First-principles data

r2SCAN+rVV10 gives In<sub>3</sub>AsP<sub>2</sub> (No. 9) a volume per atom of 26 Å³/atom.